r²SCAN predicts that the (110) surface of RhP3 (Im-3) (ending in 2 P over 2 Rh) has a WF of 4.88 eV.
r²SCAN gives the (0001) face of C14 YOs2 (P63/mmc, no. 194) (terminated by Y over 3 Os) a WF of 1.83 eV.
r²SCAN gives the (001) surface of Ca4Ti4O11 (P1) (ending in O over 2 Ti) a WF of 3.10 eV.
r²SCAN predicts that the (10-11) surface of RuB (P-6m2) (ending in B over Ru) has a WF of 5.17 eV.
r²SCAN predicts that the (20-21) face of hexagonal BaVSe3 (P63/mmc, no. 194) (terminated by Se (out of BaSe3) over BaSe (out of BaSe3) and V) has a WF of 4.35 eV.
r²SCAN predicts that the (101) face of La2Rh3IrGe4 (P-4m2, no. 115) (terminated by 2 La over RhIr) has a WF of 2.25 eV.
r²SCAN gives the (11-20) face of ZrCoGa (P-62m, no. 189) (terminated by Ga over 2 Zr) a WF of 3.87 eV.
r²SCAN predicts that the (100) face of Ti6Pt7Al16 (Fm-3m, no. 225) (terminated by 4 Al over Ti4Pt3) has a WF of 4.23 eV.
r²SCAN gives the (100) face of W3B (Cmcm, no. 63) (terminated by W3B over W3B) a WF of 4.23 eV.
r²SCAN predicts that the (100) surface of YNiAl3 (Pnma) (ending in Y over Al) has a WF of 3.82 eV.
r²SCAN predicts that the (011) surface of W4O10(PO4) (P212121) (ending in 2 O over 2 O and W2O2) has a WF of 7.08 eV.
r²SCAN gives the (0001) face of 3R-silver nickelate (terminated by half a plane of Ag over O) a WF of 3.81 eV.
r²SCAN gives the (100) face of CuSi2P3 (Imm2, no. 44) (terminated by CuSi2P3 over CuSi2P3) a WF of 5.29 eV.
r²SCAN gives the (110) surface of Zr6ZnSn (Pm-3) (ending in ZnSn over 2 Zr) a WF of 4.44 eV.
r²SCAN predicts that the (100) face of orthorhombic VIr (terminated by 2 Ir over V) has a WF of 4.75 eV.
r²SCAN predicts that the (10-10) face of Co3GaGe2 (P6/mmm, no. 191) (terminated by Ge over 2 Co) has a WF of 4.34 eV.
r²SCAN gives the (001) face of HoNi2Ge2 (I4/mmm, no. 139) (terminated by Ge over 2 Ni) a WF of 4.56 eV.
r²SCAN gives the (10-11) face of SnVO2 (R-3m, no. 166) (terminated by half a plane of Sn over O) a WF of 4.25 eV.
r²SCAN predicts that the (001) face of CePd2As2 (I4/mmm, no. 139) (terminated by half a plane of Pd over As) has a WF of 4.36 eV.
r2SCAN+rVV10 gives the (001) surface of Cr2TiTe4 (C2/m) (ending in Te over Ti) a WF of 4.84 eV.
r²SCAN gives the (110) face of CuAu3 (Pm-3m, no. 221) (terminated by CuAu over 2 Au) a WF of 4.64 eV.
r²SCAN predicts that the (101) face of dicobalt boride (Co2B) (I4/mcm, no. 140) (terminated by Co over B) has a WF of 4.41 eV.
r²SCAN predicts that the (100) face of Tm3Ni6Al2 (Im-3m, no. 229) (terminated by 4 Ni over Tm) has a WF of 3.84 eV.
r²SCAN gives the (100) face of La4RuAu3 (Pm, no. 6) (terminated by half a plane of LaAu over La) a WF of 2.90 eV.
r²SCAN gives the (1-12) face of Zr6CuO (P-1, no. 2) (terminated by Zr over Zr4CuO) a WF of 3.59 eV.
r²SCAN predicts that the (100) face of Heusler Co2TiSi (terminated by half a plane of Co over TiSi) has a WF of 4.00 eV.
r2SCAN+rVV10 predicts that the (010) surface of Tb6CoTe2 (Pmc21) (ending in Tb over Te) has a WF of 3.08 eV.
r²SCAN gives the (100) surface of Fe2VSi (Fm-3m) (ending in VSi over 2 Fe) a WF of 4.13 eV.
r²SCAN predicts that the (101) surface of Sc2ZrZnN (P4/mmm) (ending in half a plane of ScZr over ScZnN) has a WF of 2.69 eV.
r²SCAN gives the (10-11) face of Y10NiAl3 (P63/mmc, no. 194) (terminated by Y over 2 Al) a WF of 3.32 eV.
r²SCAN predicts that the (01-12) face of Ni4Al3Ge (R3, no. 146) (terminated by Ge over NiAl) has a WF of 4.93 eV.
r²SCAN gives the (010) surface of Co3Pt5 (Cmmm) (ending in Co2Pt2 over CoPt3) a WF of 5.06 eV.